Ge3 Sn1 (space group Cm, #8), silicon incorporated on the germanium sublattice (Si_Ge) (site 4 of 12), 1 out of 36 | PET-OMat-S (machine-learned potential) | substitution energy 0.18 eV
B33 ZrAl, hafnium incorporated on the zirconium sublattice (Hf_Zr), 1 out of 12 | r²SCAN | substitution energy 0.16 eV
Au2 Y1 (space group I4/mmm, #139), cadmium incorporated on the gold sublattice (Cd_Au), 1 out of 18 | PET-OMat-S (machine-learned potential) | substitution energy 0.77 eV
Al3 Fe1 (space group P4_2/mnm, #136), ruthenium incorporated on the iron sublattice (Ru_Fe), 1 out of 8 | GGA-PBEsol | substitution energy -0.36 eV